Calculated properties

ordered LaAs0.5P0.5 (space group P4/mmm) | DFT-r2SCAN | V/N: 29 Å^3/atom
CaO2, (001) film, about 14 Å thick, with Mg for the outermost Ca | DFT-PBEsol | conduction band minimum below the vacuum level: 3.5 eV
N2NiY2 (space group I4/mmm) | DFT-PBEsol | second-order elastic constant C33: 351.8 GPa | second-order elastic constant C44: 63.07 GPa | Hill-averaged Poisson ratio: 0.254 | isotropic aggregate VP: 6.631 km s⁻¹ | polycrystalline shear wave velocity: 3.807 km s⁻¹ | elastic Debye temperature θD: 523.3 K
Co5Ga6Mn (space group Immm), (001) facet, slab thickness = 6.0 Å | r2SCAN+rVV10 (remark: doubtful) | total magnetic moment per atom: 0.7 μB/atom
NaAlSn2O6 (space group R3) | DFT-PBEsol | density: 5.641 g/cm^3 | mean nearest-neighbor separation: 1.981 Å | length of lattice vector a: 5.257 Å | unit-cell parameter c: 14.15 Å | mean nearest-neighbour (NN) distance of tin for a coordination number of 6: 2.093 Å
LaZrTaN3 (space group P21/m), C substituting for N (4-fold site), 1 in 12 | DFT-HSE06 | electronic density of states near the Fermi level (within about 0.4 eV): 0.256 states/eV per atom
Ag3Al2Cu (space group P3m1) | BLYP | electronic density of states near the Fermi level (within about 0.4 eV): 0.295 states/eV per atom
Ga3HfTl6Zr2 (space group Fmmm) | DFT-HSE06 | computed band-gap energy: 0.0 eV
Cu5PtZn6 (space group Immm), (001) facet, slab thickness = 17.2 Å | DFT-PBEsol | electronic density of states near the Fermi level (within about 0.2 eV): 0.338 states/eV per atom
Li3O4U (space group I4/mmm), (100) facet, slab thickness = 4.4 Å | DFT-r2SCAN (remark: doubtful: it includes the strain energy of another functional's geometry) | specific surface energy: 0.7 J/m²
GeO, Al substituting for Ge in a sheet, 25% Al | DFT-r2SCAN (remark: doubtful) | ionization potential: 4.2 eV
AuPd15Sn4 (space group P4/mmm), neutral antisite palladium on the tin sublattice (site 2 of 2), supercell of 40 atoms | DFT-r2SCAN | electronic density of states near the Fermi level (within about 0.4 eV): 0.740 states/eV per atom
MgCdSeTe (space group R3m), (11-20) surface, 4.4 Å film | HISS+SOC | computed smallest direct gap: 3.532 eV
Ge3La2Zn6 (space group P-62m), (10-10) facet, slab thickness = 13.2 Å | DFT-r2SCAN | computed band-gap energy: 0.0 eV
N6Zn (space group P1), silver dopant on a zinc site, site fraction 1/4 | PBEsol+SOC | net μ_spin per cell: 0.997 μ_B | largest atomic spin magnetic moment: 0.292 μ_B | maximum absolute local orbital moment: 0.051 μ_B
ScTeZr (space group P4/nmm), (100) facet, slab thickness = 12.2 Å | DFT-HSE06 | computed band-gap energy: 0.0 eV
Mg3Cd3Zn2S8 (space group P-4), Be substituting for Mg (site 1 of 2), 1 in 6 | SevenNet-l3i5 (machine-learned potential) | substitutional energy: 1.0 eV
Sc6IrCo5 (space group Cmmm), (010) surface, 6.6 Å film | BEEF-vdW (remark: doubtful: it includes the strain energy of another functional's geometry) | specific surface energy: 1.8 J/m²
Al4AuPd, film, in (101) orientation,, film thickness ~14 Å, {111}-oriented with respect to the parent cubic axes, Ga in place of the outermost Al | DFT-HSE06 | computed band-gap energy: 0.0 eV
Cu2NiZn3 (space group P4/mmm) | DFT-r2SCAN | length of lattice vector a: 2.671 Å | unit-cell parameter c: 10.23 Å | density: 8.687 g/cm^3 | mean nearest-neighbor separation: 2.529 Å | mean nearest-neighbour (NN) distance of nickel for a coordination number of 12: 2.549 Å
CaMnF6 (space group C2/m), (100) surface, 3.9 Å film | DFT-PBEsol | conduction band minimum below the vacuum level: 5.7 eV
As2SSe2 (space group C2/m) | rMS-RPBEl | threshold energy for strong absorption (10 per micrometer): 1.209 eV | 589 nm reflectivity: 57.49 % | real part of the complex refractive index at 589 nm: 5.558 | Im(ñ) at 589 nm: 3.048 | real part of the complex refractive index at 193 nm: 0.793 | Im(ñ) at 193 nm: 1.522 [measured: As2SSe2 (amorphous): refractive index = 2.7 (at 1550 nm)]
CGeSi (space group I41md), (110) facet, slab thickness = 7.1 Å | mBEEF | ionization potential: 5.6 eV
RuGa2Al6 (space group P31m), neutral Al-on-Ga antisite, 27-atom cell | DFT-HSE06 | electronic density of states near the Fermi level (within about 0.4 eV): 0.215 states/eV per atom